r2SCAN meta-GGA run on rhombohedral PbCaTe₂ (R-3m) finished: lowest ω_opt(Γ) (< 0 if imaginary) = 51.92 cm⁻¹, isotropic average of the lattice thermal conductivity tensor at 300 K = 1.469 W/mK, lattice contribution to the c-axis thermal conductivity at 300 K = 1.520 W/mK, average lattice thermal conductivity of the isotopically pure crystal at 300 K = 1.478 W/mK
MACE-MPA-0 (machine-learned potential) run on trigonal GeSi₁₀C (P3m1), +1.5% biaxial strain in the (11-20) plane, other dimensions held finished: lowest ω_opt(Γ) (< 0 if imaginary) = 58.66 cm⁻¹
PBEsol0 run on trigonal K₆O₂S (P-31m), at 3 GPa finished: lowest ω_opt(Γ) (< 0 if imaginary) = -52.46 cm⁻¹
r2SCAN meta-GGA run on tetragonal Al₂PtIr (P4/mmm) finished: lowest ω_opt(Γ) (< 0 if imaginary) = 69.50 cm⁻¹
DFT (PBEsol) run on trigonal Cd₄STe₃ (P3m1) finished: lowest ω_opt(Γ) (< 0 if imaginary) = 23.08 cm⁻¹, isotropic average of the lattice thermal conductivity tensor at 300 K = 3.046 W/mK, κL (⊥ c, 300 K) = 3.153 W/mK, lattice contribution to the c-axis thermal conductivity at 300 K = 2.833 W/mK, average lattice thermal conductivity of the isotopically pure crystal at 300 K = 3.079 W/mK
MACE-MPA-0 (machine-learned potential) run on orthorhombic NiPd₄ (Immm) finished: lowest ω_opt(Γ) (< 0 if imaginary) = 73.18 cm⁻¹
PET-OMAD-S (machine-learned potential) run on tetragonal AlInBeSe₄ (I-4) finished: lowest ω_opt(Γ) (< 0 if imaginary) = 75.20 cm⁻¹
r2SCAN meta-GGA run on rhombohedral Zn₂CdMg₂Se₅ (R3m) finished: lowest ω_opt(Γ) (< 0 if imaginary) = 27.22 cm⁻¹
DFT (PBEsol) run on orthorhombic hafnium disulfide (HfS₂) (Pbca) finished: lowest ω_opt(Γ) (< 0 if imaginary) = 53.56 cm⁻¹
r2SCAN meta-GGA run on orthorhombic Co₂Gd₂Si₅Ge (Amm2) finished: lowest ω_opt(Γ) (< 0 if imaginary) = 90.68 cm⁻¹
optPBE-vdW run on tetragonal NiFeZrSi₂ (I-4m2) finished: lowest ω_opt(Γ) (< 0 if imaginary) = 155.7 cm⁻¹
HSE06+D3(BJ) run on monoclinic TiHfSe₂Te₂ (P2/m) finished: lowest ω_opt(Γ) (< 0 if imaginary) = -181.2 cm⁻¹
r2SCAN meta-GGA run on B20 cobalt monosilicide, +1.5% uniaxial strain along [111] finished: lowest ω_opt(Γ) (< 0 if imaginary) = 199.8 cm⁻¹
DFT (PBEsol) run on InGa3Al3Sb7 (R3m) finished: lowest ω_opt(Γ) (< 0 if imaginary) = 24.58 cm⁻¹, lattice contribution to the c-axis thermal conductivity at 300 K = 8.646 W/mK
r2SCAN meta-GGA run on orthorhombic PtTa₅ (Cmmm), on the lattice of V5Pt finished: lowest ω_opt(Γ) (< 0 if imaginary) = 125.7 cm⁻¹
PET-MAD-S 1.6 (machine-learned potential) run on tetragonal SnCd₂GeP₄ (I-4) finished: lowest ω_opt(Γ) (< 0 if imaginary) = 62.30 cm⁻¹
DFT (PBEsol) run on orthorhombic Ga₂InSbAs₂ (Imm2) finished: lowest ω_opt(Γ) (< 0 if imaginary) = 41.90 cm⁻¹, isotropic average of the lattice thermal conductivity tensor at 300 K = 11.22 W/mK, average lattice thermal conductivity of the isotopically pure crystal at 300 K = 11.31 W/mK
DFT (PBEsol) run on cubic InCoMn₂ (F-43m), -1% biaxial strain in the (111) plane (remark: not the ground state) finished: lowest ω_opt(Γ) (< 0 if imaginary) = 153.7 cm⁻¹
PET-MAD-S 1.6 (machine-learned potential) run on trigonal Cd₃MgSeTe₃ (P3m1), -1.5% uniaxial strain along [11-20] finished: lowest ω_opt(Γ) (< 0 if imaginary) = 21.74 cm⁻¹
HISS run on tetragonal VGeO₄ (I-4) finished: lowest ω_opt(Γ) (< 0 if imaginary) = 127.4 cm⁻¹
r2SCAN meta-GGA run on orthorhombic Na₂CsP (Pmmn) finished: lowest ω_opt(Γ) (< 0 if imaginary) = 38.74 cm⁻¹
HSE06 hybrid DFT run on trigonal NaKPH (P3m1) finished: lowest ω_opt(Γ) (< 0 if imaginary) = 75.66 cm⁻¹
DFT (PBEsol) run on monoclinic Pb₆SSe₅ (C2/m), +0.5% biaxial strain in the (100) plane finished: lowest ω_opt(Γ) (< 0 if imaginary) = 35.74 cm⁻¹
HSE06 hybrid DFT run on cubic AuPdCa₂ (Fm-3m), +1% biaxial strain in the (110) plane finished: lowest ω_opt(Γ) (< 0 if imaginary) = 42.07 cm⁻¹